According to r2SCAN+rVV10, the reaction C5H14NSi* → CH2* + C4H12NSi* at a full inhibitor layer of (dimethylamino)trimethylsilane (bound by SiMe3(NMe2) → SiC5H14N* + ½ H2; 2.2 per nm²) on bare Ru(10-10) (0.92 nm² cell) (remark: r2SCAN+rVV10's magnetism here may be an artefact) has a Bader charge of the reacting Si atom at the transition state of 2.84 e, a Bader charge of the reacting C atom at the transition state of -1.01 e and a Bader charge of the reacting N atom at the transition state of -1.39 e.
At the transition-state theory on HSE06-D3(BJ)//r2SCAN+rVV10 level, bis(N,N'-diisopropylacetamidinato)manganese adsorbed on a full inhibitor layer of (dimethylamino)trimethylsilane (bound by SiMe3(NMe2) + H* → SiC3H9* + C2H7N; 2.8 per nm²), less one molecule per cell, on OH-terminated amorphous SiO2 (4.1 OH nm⁻²) (surface cell area 1.45 nm², p = 10 Pa) (remark: not checked against measurements; crowded by its periodic images; one patch of a glass that a learned potential made; the slab has a lower form; with estimated vibrations) shows a log10 of the equilibrium fractional coverage by the intact molecule, ignoring reactions (250 °C) of -7.7.
According to transition-state theory on optB88-vdW//r2SCAN+rVV10, the reaction Ir(acac)3 → IrC5H7O2* + C5H7O2* + C5H7O2* (in which further bonds part too; Ir(acac)3 = tris(acetylacetonato)iridium) on clean (100) surface of TiN (surface cell area 1.78 nm², p = 10 Pa) (remark: r2SCAN+rVV10 missed its lab check on sticking probabilities; a structure isn't fully relaxed; the adsorbed molecule has a nearly broken bond) has a Arrhenius activation energy of the reaction from the adsorbed state (250 °C) of 0.16 eV and a log10 of the rate constant of the reaction from the adsorbed state in s⁻¹ (250 °C) of 12.5.
At the transition-state theory on r2SCAN+rVV10 level, the reaction C5H9O2* → C5H9O* + O* at a full inhibitor layer of pivalic acid (bound by tBuCOOH → C5H9O2* + ½ H2; 3.4 per nm²) on clean copper (111) surface (1.48 nm² supercell) (remark: this method missed its lab check on layers' densities and losses; faster ways of decomposing weren't searched; other bonds change too; the product can fall back, so it assumes a further step that takes 1 s; the products may lie far above their lowest places; with estimated vibrations) shows a log10 of the net rate per site in s⁻¹, ignoring competing reactions (150 °C) of -16.4, a log10 of the net rate per site in s⁻¹, ignoring competing reactions (250 °C) of -13.4, a log10 of the net rate per site in s⁻¹, ignoring competing reactions (350 °C) of -11.3 and a log10 of the net rate per site in s⁻¹, ignoring competing reactions (450 °C) of -9.8.
According to ωB97M-V//r2SCAN+rVV10, the reaction Ru(dmbd)(CO)3 → RuC9H10O3* (in which the surface's Si-N bond parts; Ru(dmbd)(CO)3 = tricarbonyl(2,3-dimethylbutadiene)ruthenium) on amorphous Si3N4 slab terminated by F (4.3 per nm²) and NH (4.3 per nm²) (1.16 nm² supercell) (remark: not checked against measurements; its edge-sharing tetrahedra may be unusually reactive; one patch of a glass that a learned potential made; the slab has a lower form) has a reaction energy (from the separated reactants to the adsorbed products) of -0.32 eV.
According to rev-vdW-DF2//r2SCAN+rVV10, the reaction [C4H9S]* + LaCp3 → C5H5* + [C4H9S]La(C5H5)2* (LaCp3 = tris(cyclopentadienyl)lanthanum) at a full inhibitor layer of butanethiol (bound by BuSH + OH* → C4H9S* + H2O; 3.3 per nm²) on OH-terminated amorphous HfO2 (6.7 OH nm⁻²) (1.19 nm² supercell) (remark: not checked against measurements; an unconfirmed saddle; one patch of a glass that a learned potential made) has a transition-state energy (relative to the separated reactants) of 0.20 eV and an activation barrier (from the adsorbed state) of 1.15 eV.
According to r2SCAN+rVV10, the reaction [C4H9S]* + Si2Cl6 → Cl* + [C4H9S]Si(SiCl3)Cl2 at a full inhibitor layer of butanethiol (bound by BuSH → C4H9S* + ½ H2; 6.1 per nm²) on bare W(110) (1.48 nm² cell) (remark: not checked against measurements; an inhibitor lifts off the surface, over an unknown barrier; from a constrained structure, not a true saddle) has a transition-state energy (relative to the separated reactants) of 3.18 eV and an activation barrier (from the adsorbed state) of 3.51 eV.
According to transition-state theory on rev-vdW-DF2//r2SCAN+rVV10, the reaction C6H9* + H2O → hexyne + OH* at a full inhibitor layer of 3-hexyne (bound by hexyne → C6H9* + ½ H2; 3.4 per nm²) on clean cobalt (0001) surface (surface cell area 1.47 nm², p = 10 Pa) (remark: r2SCAN+rVV10 missed its lab check on layers' densities and losses) has a Arrhenius activation energy of desorption of the gaseous product (250 °C) of 1.22 eV and a log10 of the rate constant of desorption of the gaseous product in s⁻¹ (250 °C) of 8.9.